First-principles data

Within r²SCAN+D3(BJ), a neutral selenium-site vacancy (V_Se) (site 5 of 5) in Mo4Se5S3 (space group Cm, monoclinic) (supercell size: 24 atoms, reference: pure elements) is found to have a defect formation energy of 3.16 eV. Within DFT (PBEsol), a (010)-oriented surface of MoWSi4 (space group Cmmm, orthorhombic) (thickness t = 3.9 Å) is found to have a near-Fermi-level density of states (DOS, window half-width ≈ 0.2 eV) of 1.100 states/eV per atom. A (100)-oriented surface of Hf2CSi (space group Imm2, orthorhombic) (thickness t = 9.3 Å) was studied in DFT (r2SCAN), where its surface formation energy equals 1.81 J/m². As measured, ZnTiO3 (R-3) has a formation enthalpy of -309.1 kcal/mol (298 K). Within DFT (PBE), ecandrewsite (zinc metatitanate) (remark: doubtful: it includes the strain energy of another functional's geometry) is found to have a ΔHf of -2.35 eV per atom. Within PBE+rVV10L, Ga4Se3S (space group P3m1) is found to have a calculated largest spacing between adjacent energy levels near the Fermi level of 1.044 eV and a calculated energy separation between the highest filled and lowest empty states of 1.044 eV. Within MS2, Ta3Ge4Si2 (space group C2, monoclinic) is found to have a near-Fermi-level density of states (DOS, window half-width ≈ 0.2 eV) of 0.388 states/eV per atom. A (11-20)-oriented surface of ZnHg4Te5 (space group R3m, rhombohedral) (thickness t = 6.8 Å) was studied in DFT-LDA (remark: doubtful: it includes the strain energy of another functional's geometry), where its surface formation energy equals 0.28 J/m². A (100)-oriented surface of ZnAgZrC2 (space group I-4m2, tetragonal) (thickness t = 8.1 Å) was studied in revPBE (remark: doubtful), where its E_vac − EF equals 4.02 eV. LaAs3O9 (space group C2221, orthorhombic) was studied in DFT (PBEsol), where its a-axis lattice constant equals 9.036 Å, its b-axis lattice constant equals 11.74 Å and its cell parameter along the c axis equals 7.671 Å. A two-dimensional crystal of Ga6TeSe3S2 (space group Cm, monoclinic) (2L) was studied in PET-MAD-S 1.6+D3(BJ) (machine-learned potential), where its cleaving energy equals 0.30 J/m². Experimentally, bulk AlN (2H, P63mc) has a band gap of 6.2 eV (300 K). A (10-10)-oriented surface of wurtzite aluminum nitride (thickness t = 10.8 Å) was studied in HSE06@PBE, where its calculated energy gap equals 3.95 eV. Within PW91, a neutral Li interstitial in CdSnMoO6 (space group P312) (27-atom cell) (remark: doubtful) is found to have a total spin moment ms of the cell of 0.333 μ_B and a maximum local spin moment of 0.090 μ_B. Experiment gives GaP0.2As0.8 (alloy, F-43m) a band gap of 1.67 eV (polycrystal, 1e+17 carriers per cm³, 300 K, direct, electroreflectance). Ga5PAs4 (space group Cm, monoclinic) was studied in DFT (PBE), where its calculated largest spacing between adjacent energy levels near the Fermi level equals 0.864 eV and its calculated energy separation between the highest filled and lowest empty states equals 0.864 eV. A (111)-oriented surface of MnCo3 (space group Pm-3m, cubic) (thickness t = 7.9 Å) was studied in RPBE (remark: doubtful: it includes the strain energy of another functional's geometry), where its surface formation energy equals 2.17 J/m². A neutral aluminum-on-vanadium antisite defect (Al_V) in vanadium aluminum carbide MAX phase (space group P63/mmc, hexagonal) (simulation box of 32 atoms) was studied in DFT-LDA, where its near-Fermi-level density of states (DOS, window half-width ≈ 0.4 eV) equals 0.525 states/eV per atom. Within DFT-LDA, a (110)-oriented surface of B1 indium(III) nitride (thickness t = 6.7 Å) is found to have an E_vac − EF of 4.94 eV. Within revPBE, the (001) surface of CoP (space group Pnma) (10.9 Å film) is found to have an E_vac − EF of 4.95 eV. bcc tungsten was studied in PW91, where its near-Fermi-level density of states (DOS, window half-width ≈ 0.4 eV) equals 0.486 states/eV per atom. Within DFT (PBE), SiGe (space group I-4m2, tetragonal) (remark: doubtful: it includes the strain energy of another functional's geometry) is found to have a ΔHf of 0.02 eV per atom. GaInSe2 (space group P-3m1, trigonal) was studied in PET-OMat-S+D3(BJ) (machine-learned potential), where its frequency of the lowest Γ-point optical mode (negative values denote imaginary frequencies) equals 17.74 cm⁻¹. Within DFT (r2SCAN), a neutral tellurium-site vacancy (V_Te) (6-fold site) in Nb3Te4 (space group P63/m, hexagonal) (28-atom cell, Nb-rich growth conditions) is found to have a defect formation energy of 1.93 eV. Within DFT (PBEsol), MgCaGe2Si2 (space group R3m, rhombohedral) is found to have a B0 of 61 GPa. A neutral Sb-on-In antisite in Mg4InSb (space group R-3m) (24-atom cell, from the pure elements) was studied in DFT (PBE), where its defect formation energy equals -0.23 eV. Within rSCAN, silicon disulfide (space group P42/nmc, tetragonal) is found to have a CBM effective mass of 0.39 mₑ. A (010)-oriented surface of NbHf4C3N2 (space group Imm2, orthorhombic) (thickness t = 9.0 Å) was studied in DFT (r2SCAN), where its near-Fermi-level density of states (DOS, window half-width ≈ 0.2 eV) equals 0.230 states/eV per atom. A (10-10)-oriented surface of tantalum mononitride (space group P63/mmc, hexagonal) (thickness t = 7.6 Å) was studied in DFT (r2SCAN) (remark: doubtful: it includes the strain energy of another functional's geometry), where its surface formation energy equals 2.38 J/m². CdMgMoWO8 (space group P2) was studied in DFT (PBE), where its average bond length from W to its 4 closest atoms equals 1.850 Å and its average bond length from Mo to its 4 closest atoms equals 1.853 Å. Within DFT (PBE), Cd4HfSrSb4 (space group P2/m, monoclinic) (remark: doubtful: it includes the strain energy of another functional's geometry) is found to have a ΔHf of -0.20 eV per atom. ZnCdTe2 (space group Pmn21, orthorhombic) was studied in PET-MAD-S 1.6+D3(BJ) (machine-learned potential), where its ΔHf equals -0.54 eV per atom. Within DFT (PBEsol), Ni5CoFe2 (space group Pmmm, orthorhombic) is found to have a near-Fermi-level density of states (DOS, window half-width ≈ 0.4 eV) of 0.792 states/eV per atom, a spin polarisation near the Fermi level of -51.38 % and a maximum local spin moment of 2.768 μ_B. Al2Ga3InAs2N4 (space group Cm, monoclinic) was studied in SevenNet-0 (machine-learned potential), where its ΔHf equals -0.31 eV per atom. vacancy-ordered double perovskite cesium tin(IV) bromide (space group Fm-3m, cubic) was studied in DFT (PBEsol) (remark: doubtful), where its εs equals 6.8.